Computed values

| compound | symmetry | case | method | remark | result |
|---|---|---|---|---|---|
| CuCdScS3 | R3m | - | hybrid DFT (HSE06) | - | computed energy band gap 1.8 eV |
| Gd4CuHf2O12 | P-1 | - | hybrid DFT (HSE06) | - | computed energy band gap 2.5 eV |
| AlSi2C2N | Cmc21 | - | r²SCAN, without spin-orbit coupling, averaged at 300 K, over all directions | - | direction-averaged hole mass 0.93 mₑ |
| CaF2-type CoSi2(111) surface | - | - | DFT (r2SCAN) | - | r2SCAN-calculated energy of nondissociative adsorption of H2O -0.30 eV |
| HoNi4Au | F-43m | - | DFT (r2SCAN) | 4f moments left out | largest local moment 0.41 μB; μ0M 0.19 T; absolute spin polarisation at the Fermi level 69 %; energy by which FM order is favored over the best competing order 7 meV per magnetic atom |
| Na2Li4VSbS8 | P-4m2 | - | r²SCAN+rVV10 | - | atomic volume 23 Å³ per atom |
| Zr5H6S4 | I4/mmm | - | DFT (r2SCAN) | - | formation enthalpy -1.1 eV atom⁻¹ |
| ErPt3Ga2(10-14) surface | P63/mmc | - | DFT (r2SCAN) | - | work function Φ 4.3 eV |
| LuBeAlO4 | Pnma | - | DFT (r2SCAN) | - | bulk elastic modulus 199 GPa |
| Ga7TcSi8O28 | P1 | - | DFT (r2SCAN) | - | formation enthalpy -2.5 eV atom⁻¹ |
| La3CO2 | P-3m1 | - | DFT (r2SCAN) | - | modulus of rigidity 54 GPa; Young's modulus E 138 GPa |
| Sr3In | Fm-3m | - | DFT (r2SCAN) | - | modulus of rigidity 10 GPa; Young's modulus E 25 GPa |
| double perovskite Ba2SmSbO6 | - | - | DFT (r2SCAN) | - | modulus of rigidity 77 GPa; Young's modulus E 196 GPa |
| RbNaNi2Rh2AlSi3 | P4mm | - | r²SCAN+rVV10 | - | density 4.94 g/cc; cohesive energy 4.61 eV atom⁻¹; N(EF) 0.447 per eV per atom |
| TiPt6Sb | R-3m | non-spin-polarized | DFT (r2SCAN) | - | density 17.50 g/cc; cohesive energy 5.68 eV atom⁻¹; N(EF) 0.594 per eV per atom |
| CoCrO3 | R3c | - | hybrid DFT (HSE06) | - | computed energy band gap 2.9 eV |